Calculated properties

orthorhombic strontium bismuth niobium oxide by r2SCAN meta-GGA -> modulus of hydrostatic compression 71.4 GPa
Ba2Hg3Pd7O14 (barium mercury palladium oxide) (space group C2/m, #12) by r2SCAN meta-GGA -> modulus of hydrostatic compression 93.6 GPa
intermetallic Sr6MgZn2 (space group Immm, #71) by r2SCAN meta-GGA -> modulus of hydrostatic compression 18.1 GPa
Co2GeS4 (space group Fd-3m, #227) by r2SCAN meta-GGA -> modulus of hydrostatic compression 99.8 GPa
Ga6Ba4O12S (space group I-43m, #217) by r2SCAN meta-GGA -> modulus of hydrostatic compression 77.9 GPa
intermetallic La2ScCu (space group P4mm, #99) by r2SCAN meta-GGA -> modulus of hydrostatic compression 36.1 GPa
La2YFeSn (space group P4/mmm) by r2SCAN meta-GGA -> modulus of hydrostatic compression 56.7 GPa
TiVInC (titanium vanadium indium carbide) (space group P-3m1, #164) by r2SCAN meta-GGA -> modulus of hydrostatic compression 145 GPa
SnO5S (space group C2/c, #15) by r2SCAN meta-GGA -> modulus of hydrostatic compression 64.7 GPa
CeRuSi3 (cerium ruthenium silicide) (space group I4mm, #107) by r2SCAN meta-GGA -> modulus of hydrostatic compression 114 GPa
sodium magnesium hydride (NaMgH3) (space group Pnma, #62) by r2SCAN meta-GGA -> modulus of hydrostatic compression 40.6 GPa
La4CoCu2 (space group C2/m) by r2SCAN meta-GGA -> modulus of hydrostatic compression 35.6 GPa